NaCuTiN2 (P-4m2) / DFT-PBE (remark: doubtful: it includes the strain energy of another functional's geometry) / formation energy per atom -0.60 eV atom⁻¹
GdSSe (P4/nmm) / MACE-MPA-0 (machine-learned potential) / formation energy per atom -1.71 eV atom⁻¹